Calculated properties

## PbCu2O3 [Cmmm]
DFT (LDA) results
electronic DOS in a window of about ±0.2 eV centered on the Fermi energy: 0.334 states/eV per atom

## Pd3In2 [P-3m1]
DFT (PBEsol) results
(ρλ)_c: 11.72 10⁻¹⁶ Ω m²